Calculations on the elementary step MoO(OH)Cl$_2$* → MoOCl$_2$* + OH* over Mo/Si-terminated MoSi$_2$(110) (tetragonal phase) with optB88-vdW//rev-vdW-DF2 (remark: this method puts whole depositions too far uphill) yield a reaction energy (each species adsorbed separately) of 0.00 eV.
With optB88-vdW//rev-vdW-DF2, we obtain for the surface step H$_2$O* + Cl* → HCl* + OH* on an Rh(211) slab carrying 5.6 preadsorbed Cl atoms per nm² (supercell area of 1.07 nm²) (remark: not checked against measurements) a reaction energy (each species adsorbed separately) of 0.91 eV.
Calculations on HCHO* → HCO* + H* on Ru(0001) precovered with 2.0 CH$_2$CHCHCH$_2$/nm² (supercell area of 1.02 nm²) with RPBE//rev-vdW-DF2 (remark: not checked against measurements; an adsorbed state may be short-lived) yield a reaction energy (each species adsorbed separately) of -0.39 eV.